First-principles data

compound, symmetry, system, functional, remark, result
ZrTa2C3, #15, "neutral Ta-site vacancy (V(Ta)) (site 1 of 2), 36-atom supercell, referenced to the pure elements", DFT-r2SCAN, -, defect formation enthalpy ΔHf 5.10 eV
(110)-oriented Fe5CoNi4 surface, #83, film thickness 7.9 Å, DFT-r2SCAN, -, density of states N(E) averaged over approximately EF ± 0.2 eV 0.780 states/eV per atom; degree of spin polarisation around EF -57.98 %; largest local magnetic moment (spin contribution) 3.247 μB
Hf2NbGa, -, "thin (110)-oriented layer, ~7 Å thick, outermost Ga replaced by In", v2-sregTM, -, density of states N(E) averaged over approximately EF ± 0.2 eV 0.977 states/eV per atom
Ti2PtNiGe2, Pm, "neutral Ti vacancy (site 8 of 8), 48-atom cell, from the pure elements", r2SCAN+rVV10, -, defect formation enthalpy ΔHf 4.92 eV
RuIrCo3, Imm2, -, HISS, -, density of states N(E) averaged over approximately EF ± 0.2 eV 0.359 states/eV per atom; degree of spin polarisation around EF -16.98 %; largest local magnetic moment (spin contribution) 2.160 μB
(100)-oriented BeCu2Br4 surface, #121, film thickness 11.2 Å, SCAN+rVV10, -, CBM depth below vacuum 3.32 eV
In2SiS3, #2, "ultrathin sheet, layer count 1", DFT-HSE06, -, ionisation energy 5.50 eV
YLuSb2O8, #5, -, SevenNet-0 (machine-learned potential), -, bulk modulus B 144 GPa
MgGaAlO4, #74, -, G0W0+BSE, -, n at 589 nm including e–h interaction 1.797
(010)-oriented Ba3Ag5 surface, #63, film thickness 11.6 Å, DFT-PBEsol, -, nearest-neighbor distance averaged over all atoms 2.992 Å; film thickness measured between the outermost atomic centers 9.399 Å; shortest interatomic distance 2.734 Å
FrTl2F7, #65, "neutral F-site vacancy (V(F)) (5-fold site), calculated in a cell of 30 atoms", DFT-r2SCAN, -, mean radial displacement of the defect's first coordination shell (positive outward) -0.107 Å; displacement d_max of the most displaced host atom 0.615 Å
(101)-oriented FeRh4 surface, #139, film thickness 7.9 Å, DFT-PBEsol, not the ground state, E_vac − EF 4.59 eV
Pb2O3 (dilead trioxide), -, "thin (001)-oriented layer, ~9 Å thick, outermost Pb replaced by Si", HISS, -, CBM depth below vacuum 5.49 eV
Y8IrZn2, #12, -, DFT-HSE06, -, calculated band gap 0.00 eV
V7Mo2, #12, -, DFT-PBEsol, without LO-TO splitting, top zone-centre optical mode 282 cm^-1
SnSi2Ge3, #9, "neutral interstitial Sn (Sn(i)), calculated in a cell of 36 atoms", DFT-PBEsol, -, calculated highest occupied to lowest unoccupied eigenvalue gap 0.000 eV